- Zr2C [P-3m1], on the lattice of Ta2C: HSEsol calculated band-gap energy 0.0 eV